According to DFT (r2SCAN), the (0001) facet of Ba2O6SrTe in R-3, #148 (half a layer of Sr termination above Ba, from the bulk band edges) has an electron affinity χ of -0.9 eV.

According to hybrid DFT (HSE06), the (010) facet of aluminum molybdenum oxide AlMoO4 in Cmmm, #65 (O termination above AlMoO2, from the bulk band edges) has an electron affinity χ of 5.0 eV.

According to hybrid DFT (HSE06), the (102) facet of SbScTe3 in Pnma, #62 (Sb (out of SbTe3) termination above Te, 2 Te (out of SbTe3), Sc and Te, from the bulk band edges) has an electron affinity χ of 3.5 eV.

At the hybrid DFT (HSE06) level, the (100) facet of indium aluminum nitride InAl2N3 in Cmc21, #36 (Al termination above N, from the bulk band edges) shows an electron affinity χ of 3.0 eV.

According to hybrid DFT (HSE06), the (001) facet of gadolinium bismuth oxide Gd3BiO7 in P-1, #2 (half a layer of Bi termination above 2 O, from the bulk band edges) has an electron affinity χ of 3.3 eV.

At the hybrid DFT (HSE06) level, the (031) facet of ordered Ge0.3125Si0.6875 in P1, #1 (Ge5Si11 termination above Ge5Si11, from the bulk band edges) shows an electron affinity χ of 4.1 eV.

According to r²SCAN+rVV10, the (210) facet of ordered AlSb0.25As0.75 in P-43m, #215 (half a layer of SbAs termination above Al, from the bulk band edges) has an electron affinity χ of 4.6 eV.

At the hybrid DFT (HSE06) level, the (101) surface of marcasite-type RuAs2 in Pnnm (ending in As over Ru, from the bulk band edges) shows an electron affinity χ of 4.1 eV.

At the DFT (r2SCAN) level, the (010) facet of strontium calcium titanium oxide SrCaTi2O6 in Pmc21, #26 (2 O termination above O, from the bulk band edges) shows an electron affinity χ of 3.6 eV.

According to hybrid DFT (HSE06), the (01-1) facet of barium pyrosulfate (BaS2O7) in P-1, #2 (O termination above S and 2 O, from the bulk band edges) has an electron affinity χ of 2.7 eV.

At the hybrid DFT (HSE06) level, the (01-15) surface of CaAg2(CO3)2 in R-3 (ending in O over O and O, from the bulk band edges) shows an electron affinity χ of 3.2 eV.

At the hybrid DFT (HSE06) level, the (121) surface of BeCdSn2As4 in I-4 (ending in half a plane of As over Sn, from the bulk band edges) shows an electron affinity χ of 4.0 eV.